crystal & system & functional & remark & result \\
\hline
freestanding HfO2 membrane with (001) faces and 6 cation layers, derived from the tetragonal P42/nmc polymorph & indexed on a 3.6 × 3.6 × 5.2 Å cell, with 1 × (3 O replaced by 2 N) on each face per 25 Å² cell & r2SCAN+rVV10 & not checked against measurements; the film left that phase as it relaxed, and what it became depends on the search & excess energy per surface area (mean of both faces, relative to the crystal and free NH3 and H2O at 0 K) 5.104 J/m²; energy relative to the bulk monoclinic (P21/c) phase and free NH3 and H2O at 0 K 1477.5 meV per cation; energy change from the bare film (per 3 O replaced by 2 N, taking up NH3 and giving off H2O, negative if favorable) 5.283 eV; magnitude of the difference between its faces' vacuum levels 0.00 eV \\
slab model of the orthorhombic Pca21 Hf0.5Zr0.5O2 (011) surface (free-standing, 8 cation layers) & polar axis c, Hf and Zr in alternate planes, with 1 × (O replaced by 2 Cl) on each face per 37 Å² cell, faces named by its polarization as cut & one-shot HSE06 on r2SCAN+rVV10 orbitals and geometries & not checked against measurements; the film left that phase as it relaxed, and what it became depends on the search & excess energy per surface area (mean of both faces, relative to the crystal and free HCl and H2O at 0 K) 0.632 J/m²; energy relative to the bulk monoclinic (P21/c) phase and free HCl and H2O at 0 K 250.9 meV per cation \\
freestanding ZrO2 membrane with (112) faces and 4 cation layers, derived from the tetragonal P42/nmc polymorph & indexed on a 3.6 × 3.6 × 5.2 Å cell, bare & one-shot HSE06 on r2SCAN+rVV10 orbitals and geometries & not checked against measurements; the film left that phase as it relaxed, and what it became depends on the search & excess energy per surface area (mean of both faces, relative to the crystal) 1.296 J/m²; energy relative to the bulk monoclinic (P21/c) phase 844.5 meV per cation \\